With OFR2, we obtain for a neutral C interstitial (Cᵢ) in orthorhombic Au₃Pt (Pmm2, no. 25) (32-atom cell) a N(E) within ~0.4 eV of E_F of 0.401 states/eV per atom.
Calculations on monoclinic Mo₈Nb₂Hf (C2/m, no. 12) with HSE06 yield a N(E) within ~0.4 eV of E_F of 0.478 states/eV per atom.
Calculations on a neutral Al-on-Ru antisite defect (Al_Ru) (site 2 of 2) in tetragonal Al₃CoRu₂ (P4/nmm, no. 129) (24-atom cell) with r2SCAN+rVV10 yield a N(E) within ~0.4 eV of E_F of 0.303 states/eV per atom.
With PBEsol, we obtain for a neutral C interstitial in HfTa2Nb3N6 (P-6m2) (48-atom cell) a N(E) within ~0.4 eV of E_F of 0.237 states/eV per atom.
With HSE06, we obtain for a Ni substitutional on Si (Ni_Si) in 1T-SiTe₂ (1 in 9) (remark: doubtful) a N(E) within ~0.4 eV of E_F of 0.251 states/eV per atom.
Calculations on Re substituting for Mn in LaYMn4Si4 (P4/mmm) (1 in 12) with HSEsol yield a N(E) within ~0.4 eV of E_F of 0.292 states/eV per atom, a spin polarization ratio near the Fermi energy of -15.37 %, a net spin magnetisation per cell of 43.29 μ_B and a highest spin moment of any atom of 4.092 μ_B.
With PBEsol, we obtain for the neutral As self-interstitial (Asᵢ) in monoclinic AlGa₂N₂As (Pm, no. 6) (24-atom cell) a N(E) within ~0.4 eV of E_F of 0.145 states/eV per atom.
With r2SCAN, we obtain for tetragonal Al₂PAs (P4/mmm, no. 123) a N(E) within ~0.4 eV of E_F of 0.285 states/eV per atom, a polycrystalline shear modulus in the Voigt-Reuss-Hill approximation of 46.84 GPa, an isotropic Young's modulus in the Voigt–Reuss–Hill (VRH) scheme of 121.5 GPa, a c11 of 160.4 GPa, a c12 of 76.41 GPa and a c13 of 62.73 GPa.
Calculations on monoclinic PbSnGa₂Au₅ (Cm, no. 8) with HSE06 yield a N(E) within ~0.4 eV of E_F of 0.294 states/eV per atom.
Calculations on tetragonal Ag₂Pt₁₂ZrHf (I4/mmm, no. 139) with SCAN+rVV10 yield a N(E) within ~0.4 eV of E_F of 0.720 states/eV per atom.
Calculations on a Sn substitutional on Ta (Sn_Ta) (site 2 of 2) in triclinic VTi₂Ta₃C₆ (P1̄, no. 2) (1 in 6) with r2SCAN yield a N(E) within ~0.4 eV of E_F of 0.381 states/eV per atom.
With r2SCAN, we obtain for a Cd substitutional on Pd (Cd_Pd) (site 3 of 4) in keithconnite (Pd₂₀Te₇) (1 in 20) a N(E) within ~0.4 eV of E_F of 0.425 states/eV per atom.